crystal & case & functional & remark & result \\
\hline
TiN (100), bare & reaction [C4H11O3Si]* + Mo(CO)6 → [C4H11O3Si]Mo(CO)5* + CO at a full inhibitor layer of butyltrihydroxysilane (bound by Si(nBu)(OH)3 → SiC4H11O3* + ½ H2; 5.6 per nm²), less one molecule per cell,, 1.78 nm² cell & optB88-vdW//r2SCAN+rVV10 & not checked against measurements; a higher saddle may lie on the way; a structure isn't fully relaxed; from a constrained structure, not a true saddle; its electronic state is in doubt & activation barrier from the adsorbed state 3.03 eV \\
amorphous HfO2 with 6.7 OH per nm², carrying the product of O-H* + Ru(C6H6)(chd) → O-Ru(C6H6)(chd·H)* & reaction Ru(C6H6)(chd·H)* + H2 → Ru(chd·H)(H2)* + C6H6 (with the co-reactant's H-H bond parted), 1.19 nm² cell & ωB97M-V//r2SCAN+rVV10 & not checked against measurements; a lower path may exist; a structure isn't fully relaxed; one patch of a glass that a learned potential made; the saddle may be that of another motion & activation barrier from the adsorbed state 1.56 eV; TS energy relative to separated reactants 1.42 eV \\
amorphous SiO2 with 4.1 OH·nm⁻² following the surface reaction O-H* + Ru(cymene)(chd) → O-Ru(cymene)(chd·H)* & reaction Ru(cymene)(chd·H)* + H2 → RuH(cymene)(chd·H)* + H* (with that H on an atom that held the fragment), 1.45 nm² cell & optB88-vdW//r2SCAN+rVV10 & not checked against measurements; a lower path may exist; one patch of a glass that a learned potential made; the precursor's own reaction is doubtful; the slab has a lower form & activation barrier from the adsorbed state 1.13 eV; TS energy relative to separated reactants 0.93 eV \\
β-Si3N4(0001) with 6.0 Si-H and 6.0 NH per nm² & reaction N-H* + HfCp(NMe2)3 → N-Hf(C5H5)(NMe2)2* + HNMe2 (HfCp(NMe2)3 = (cyclopentadienyl)tris(dimethylamido)hafnium), 1.50 nm² cell & ωB97M-V//r2SCAN+rVV10 & r2SCAN+rVV10 missed its lab check on barriers & activation barrier from the adsorbed state 1.49 eV; TS energy relative to separated reactants 0.57 eV \\